| formula | system | functional | remark | result |
|---|---|---|---|---|
| hexagonal GaN | complex formed by substitutional Mg on the Ga site and substitutional Ca on the Ga site, charge -1, spin 1/2, about Cs symmetry, nucleus: Ga with 4 N at 1.90 to 1.97 Å, 3.43 Å from the atom with the most spin, mean of 2 alike | PBEsol on HSE06 geometries | the isotropic part lacks core polarization | isotropic ⁶⁹Ga hyperfine coupling a -9.02 MHz; axial ⁶⁹Ga hyperfine coupling b (A∥ = a + 2b) 0.31 MHz |
| SiCl4 adsorbed on Ru/Si-terminated CsCl-type RuSi(110) precovered with 16.5 Ru per nm² | simulation cell of 0.97 nm² in the surface plane | rev-vdW-DF2 | this method missed its lab check on clean surfaces; the program warned about an electronic state | adsorption energy (negative if bound) -0.69 eV |
| AlH(iPr-amd) adsorbed on Al-terminated Ni2Al3(10-11) | iPr-amd: N,N'-diisopropylacetamidinate | rev-vdW-DF2 | - | longest C-N bond length within the adsorbate 1.57 Å; Al-H bond length within the adsorbate 1.60 Å |
| uncovered (110) face of molybdenum | band of the C-H stretch of CH3 bonded to Mo and Si (the highest in wavenumber of 3 such; 2 modes per cell) at the reacting site after the step SiHMe3 → SiMe3* + H*, lateral cell size 1.1 nm² | r²SCAN+rVV10 | such values missed their lab check in r2SCAN+rVV10; the product may have lower forms | harmonic wavenumber (intensity-weighted mean) 3024 cm-1; anharmonic wavenumber (Morse estimate) 2894 cm-1; harmonic wavenumber with D in place of H 2194 cm-1 |
| uncovered (0001) face of ruthenium | C atom (in CH3; bonded to 3 H, and to 3 Ru of the surface) of reacted SiMe3(NHSiMe3) (split into C5H16NSi2 (on Ru) and CH3 (on Ru)), adsorbed at a surface density of 0.99 × 10¹⁴ per cm² | PBEsol ΔSCF on r²SCAN+rVV10 geometries | not checked against measurements; other products may be lower | core-level C 1s binding-energy shift (relative to C bonded to 3 H and Si in gaseous SiMe3(NHSiMe3), after adding the adsorbate-free surface's work function) 0.19 eV |
| Al2O3-covered 4H-SiC(0001) | O vacancy (charge 0; 2.1 Å into the amorphous Al2O3 from the interface at the C face (000-1) of 4H-SiC; nearest its centre are Al at 1.5 Å, Al at 1.7 Å and O at 2.0 Å) in a stack | PBEsol on HSE06 geometries | atoms' shifts narrowly missed their lab check; one small model of the interface | initial-state C 1s binding-energy shift caused by the defect (one atom 3.1 Å from the defect's centre) 0.06 eV; initial-state Al 2p binding-energy shift caused by the defect (one atom 3.2 Å from the defect's centre) 0.09 eV; initial-state O 1s binding-energy shift caused by the defect (one atom 3.3 Å from the defect's centre) -0.02 eV; initial-state O 1s binding-energy shift caused by the defect (one atom 3.5 Å from the defect's centre, the lower in value of 2 sorts there) -0.05 eV; initial-state O 1s binding-energy shift caused by the defect (one atom 3.5 Å from the defect's centre, the higher in value of 2 sorts there) 0.01 eV |
| MeOH adsorbed on β-Si3N4(0001) with 6.0 Si-H and 6.0 NH per nm² | coverage 0.67 per nm², intact | HSE06-D3//r²SCAN+rVV10 | not checked against measurements | adsorption energy (negative if bound) -0.50 eV |
| clean Al(111) single-crystal surface | ordered monolayer of the alcohol C10H5F17O (R-OH → RO* + ½ H2, R = 1H,1H,2H,2H-perfluorodecyl), 3.63 molecules/nm², 1 per cell | optB88-vdW on rev-vdW-DF2 geometries | this kind of calculation missed its lab check; such changes were mostly too negative; noisy by about 0.05 eV; a thicker slab binds a little more weakly | change in work function on coating 0.15 eV |